Simulation summary

- RbNbI2Cl4 in P-1: PBEsol elastic Debye temperature 103.6 K
- Na2Li2ZrS2O2 in C2/m: MACE-MPA-0+D3(BJ) (machine-learned potential) elastic Debye temperature 437.0 K
- Ge5Si in No. 4: PET-OMAD-S (machine-learned potential) elastic Debye temperature 311.7 K
- La4PtNi3 in Pmm2: PET-OMat-S (machine-learned potential) elastic Debye temperature 141.8 K